Calculations on C at an interstitial site (C_i) in Cu2CdGeTe2S2 (space group C2, no. 5) with the study of a defect in HSE06 (with r²SCAN's lattice and size correction) yield an E_C − E_D (HSE06) of 0.97 eV and a HSE06 energy separation between the deepest defect level and the nearest band edge of 0.20 eV. With HSE06, we obtain for CaTiGeO5 (space group C2/c, no. 15) a calculated E_gap of 4.5 eV. With r2SCAN, we obtain for the (21-30) surface of Y3SiN2 (space group P63/mmc) a WF of 2.5 eV. With r2SCAN, we obtain for the gadolinium bismuth niobium oxide Gd7BiNb8O32 (space group C2, no. 5) a calculated E_gap of 3.8 eV. Calculations on a (02-21)-oriented surface of intermetallic Ca4Mg3 (space group R-3, no. 148) with r2SCAN yield a surface energy σ of 0.6 J/m^2. Calculations on a (110)-oriented surface of intermetallic IrGa3 (space group P42/n, no. 86) with r2SCAN (remark: perhaps lowered by a distortion) yield a surface energy σ of 0.9 J/m^2. With HSE06+D3, we obtain for MoTe7S16 (space group R-3m, no. 166) a calculated E_gap of 0.0 eV. Calculations on the strontium copper oxide SrCu2O2 (space group I41/amd, no. 141) (spin polarisation off) with r2SCAN yield a volume of 15 Å3/atom. Calculations on a (010)-oriented surface of Sc2SiP (space group Cmcm, no. 63) with r²SCAN+rVV10 yield a surface energy σ of 1.2 J/m^2. With PBEsol, we obtain for the hafnium copper silicide Hf2CuSi4 (space group Cmcm, no. 63) an E_form of -0.6 eV/atom. With HSE06, we obtain for BaZnOTe (space group Cmcm, no. 63) a calculated E_gap of 2.4 eV. With r2SCAN, we obtain for MgO (space group Fm-3m) an E_form of -3.0 eV/atom. Experiment gives it a formation enthalpy of -143.84 kcal/mol (periclase). With r2SCAN, we obtain for Ba4LaO4N (space group I4, no. 79) an E_form of -2.5 eV/atom. Calculations on the yttrium ruthenium silicide YRu3Si2 (space group P6/mmm, no. 191) with PBEsol yield an E_form of -0.7 eV/atom. Calculations on a (21-30)-oriented surface of intermetallic Ba2NiSn6 (space group P-3m1, no. 164) (spin polarisation off) with r2SCAN yield a WF of 3.3 eV. Calculations on Na3Au2Sn (space group Fd-3m) with r2SCAN yield a calculated E_gap of 0.0 eV.